1. Ti4Ge2N7 [P-3m1], substrate: SiC(0001): r2SCAN meta-GGA misfit strain for the best simple match to 4H-SiC(0001) 1.7 %, ε_misfit on 4H-SiC(0001) (best match with symmetry retained) 1.7 %, misfit strain for the best simple symmetry-preserving match to 4H-SiC(0001) 1.7 %, minimal coincident interface area (MCIA) with 4H-SiC(0001) at 2% tolerance 8 Å²